{"formula": "W3Al(221) surface", "sg": "Pm-3n, No. 223", "xc": "r2SCAN", "vacuum work function [eV]": 4.3}
{"formula": "Ba3Sr2Sn4O13", "sg": "Cmcm, No. 63", "xc": "r²SCAN+rVV10", "shear modulus [GPa]": 88, "E [GPa]": 221}
{"formula": "ilmenite MgSnO3", "xc": "r2SCAN", "average volume per atom [A^3/atom]": 11}
{"formula": "Zn3Ga7Ge3N13", "sg": "P63", "xc": "HSE06", "calculated min. direct gap [eV]": 2.69, "calculated Eg (with SOC) [eV]": 2.69}
{"formula": "HfPt5Al", "sg": "P4/mmm, No. 123", "xc": "r2SCAN", "shear modulus [GPa]": 96, "E [GPa]": 251}
{"formula": "CsPaAsP", "sg": "R-3m, No. 166", "xc": "r2SCAN", "E_form [eV atom⁻¹]": -1.0}
{"formula": "FeCo2Pd6(0001) surface", "sg": "P-31m, No. 162", "xc": "r2SCAN", "vacuum work function [eV]": 4.6}
{"formula": "GaAlO3", "sg": "R3c, No. 161", "case": "neutral oxygen vacancy", "xc": "HSE06", "vacancy-induced change in total magnetic moment [μ_B]": 0.00}
{"formula": "L10 PdCd", "xc": "r2SCAN", "total magnetic moment per atom [Bohr magnetons per atom]": 0.0}
{"formula": "La8Mg3AgSi8", "sg": "P4/m, No. 83", "xc": "r2SCAN", "average volume per atom [A^3/atom]": 25}
{"formula": "Cu9O10", "sg": "C2/m, No. 12", "xc": "r²SCAN+U+rVV10", "remark": "the magnetic order is undecided", "maximum atomic magnetic moment μ_max [μ_B]": 0.62, "μ_0M_s [T]": 0.00, "abs((N_↑ − N_↓)/(N_↑ + N_↓)) at EF [%]": 0.00, "min(E_non-FM) − EFM [meV per magnetic atom]": -30}
{"formula": "Hf10TaNbSi20As4", "sg": "P-1, No. 2", "xc": "r2SCAN", "shear modulus [GPa]": 100, "E [GPa]": 243}
{"formula": "MgZnGeSeBrCl3", "sg": "Pm, No. 6", "xc": "HSE06", "calculated min. direct gap [eV]": 2.91, "calculated Eg (with SOC) [eV]": 2.82}
{"formula": "KCu3Ni3Sc(P2O7)4", "sg": "P2, No. 3", "xc": "HSEsol", "remark": "the magnetic order is undecided", "maximum atomic magnetic moment μ_max [μ_B]": 1.74, "μ_0M_s [T]": 0.02, "min(E_non-FM) − EFM [meV per magnetic atom]": -3}
{"formula": "Re5B6", "sg": "P6_3/mmc, No. 194", "case": "dilute Cu dopant", "xc": "r2SCAN", "enthalpy of dissolution per Cu atom [eV]": 3.11, "copper solution energy E_sol at saturation [eV]": 3.11, "ΔV_rel(Cu) [Å³]": -0.6, "change in heat of solution ΔH_sol on going from the elemental reference to saturation [eV]": 0.00}
{"formula": "FeW4(N2)2(N3)22Br", "sg": "P1, No. 1", "xc": "r²SCAN+rVV10", "total magnetic moment per atom [Bohr magnetons per atom]": 0.0}